crystal, space group, theory, formation energy [eV/atom]
Nb6CN2, No. 149, vdW-DF3-opt2, -0.93